DFT results

At the r²SCAN shifted to the HSE06 gap level, PdSiSe (space group Pca2<sub>1</sub>) shows a refractive index n (λ → ∞) of 4.57, an electronic contribution to the dielectric constant of 20.9, a refractive index at 589 nm of 5.17, a Δn (long-wavelength limit) of 0.093, a Δn(589 nm) of 0.736 and a threshold energy for direct absorption of 1 per micrometer of 0.90 eV.
At the r²SCAN+rVV10 level, TlF (thallium fluoride) (space group Pbcm) shows a 6s orbital population per Tl atom (occupied states) of 1.7, a normalized first moment of the occupied Tl 6s projected density of states about the VBM of -2.51 eV, a 6p orbital population per Tl atom (occupied states) of 0.7, a normalized first moment of the occupied Tl 6p projected density of states about the VBM of -2.83 eV, a 2p orbital population per F atom (occupied states) of 5.6 and a normalized first moment of the occupied F 2p projected density of states about the VBM of -2.77 eV.
At the DFT-r2SCAN level, Zr<sub>3</sub>Mn<sub>2</sub>Ga (space group P4/mmm) shows an elastic tensor component C<sub>11</sub> of 146 GPa, an elastic tensor component C<sub>12</sub> of 62.1 GPa, an elastic tensor component C<sub>13</sub> of 72.4 GPa, an elastic tensor component C<sub>33</sub> of 140 GPa, an elastic tensor component C<sub>44</sub> of 77.1 GPa and an elastic tensor component C<sub>66</sub> of 48.3 GPa.
According to DFT-r2SCAN, La<sub>8</sub>FeNi<sub>2</sub> (space group C2/m) has a net magnetization of 0.00 Bohr magnetons per atom.
At the r²SCAN+U level, Co<sub>2</sub>Cr<sub>3</sub>O<sub>12</sub> (space group Pbcn) shows a net magnetization of 0.00 Bohr magnetons per atom.
According to r²SCAN+rVV10, BaAuSn<sub>2</sub>As (space group Cmcm) has a minimum tin–arsenic bond distance d<sub>min</sub> of 2.70 angstrom, a minimum gold–tin bond distance d<sub>min</sub> of 2.87 angstrom and a minimum barium–arsenic bond distance d<sub>min</sub> of 3.24 angstrom.
At the DFT-r2SCAN level, CrSi2-type WAl<sub>2</sub> shows an absorptive part of the interband relative permittivity at 0.5 eV of 38, an absorptive part of the interband relative permittivity at 0.75 eV of 49, an absorptive part of the interband relative permittivity at 1 eV of 39, an absorptive part of the interband relative permittivity at 1.25 eV of 27, an absorptive part of the interband relative permittivity at 1.5 eV of 21 and an absorptive part of the interband relative permittivity at 2 eV of 15.
According to r²SCAN+rVV10, CsK<sub>2</sub>TlI<sub>4</sub> (space group P2/m) has a 5p orbital population per Cs atom (occupied states) of 6.0, a normalized first moment of the occupied Cs 5p projected density of states about the VBM of -7.10 eV, a 3p orbital population per K atom (occupied states) of 6.0, a normalized first moment of the occupied K 3p projected density of states about the VBM of -12.60 eV, a 6s orbital population per Tl atom (occupied states) of 2.0 and a normalized first moment of the occupied Tl 6s projected density of states about the VBM of -3.72 eV.
At the DFT-HSE06 level, Ba<sub>3</sub>Mn<sub>2</sub>O<sub>6</sub> (space group I4/mmm) shows a calculated minimum direct band gap of 0.62 eV.
At the DFT-r2SCAN level, CaMg<sub>4</sub>Ge<sub>3</sub> (space group P4/mmm) shows an absorptive part of the interband relative permittivity at 3 eV of 25 and an absorptive part of the interband relative permittivity at 5 eV of 7.8.
At the DFT-r2SCAN level, LaYAg<sub>2</sub>Sn<sub>2</sub> (space group P3m1) shows a Re ε<sub>r</sub> at 633 nm wavelength of 0.83 and a dielectric loss factor ε″ at 633 nm wavelength of 24.
At the r²SCAN+rVV10 level, NiPS3 (space group R-3) shows a mean atoms-in-molecules (AIM) charge on Ni of 0.85 e, a mean atoms-in-molecules (AIM) charge on P of 1.19 e and a mean atoms-in-molecules (AIM) charge on S of -0.68 e.